DFT results

Formula & Symmetry & Method & Electron effective mass [m_e] \\
\hline
ScGaN2 & Pmc21 & r2SCAN meta-GGA & 0.31 \\